We ran r²SCAN+U+rVV10 on trigonal PbV₂Cl₆ (space group P3̄1m) and found that its electron DOS effective mass is 4.5 m_0, its effective density of states at the conduction band edge at 300 K is 2.4e+20 cm^-3, its energy separation to the next conduction band of the same spin is 0.00 eV, its hole effective mass is 3.9 m_0, its DOS effective mass m*_DOS (holes) is 5.6 m_0 and its effective density of states at the valence band edge at 300 K is 3.4e+20 cm^-3.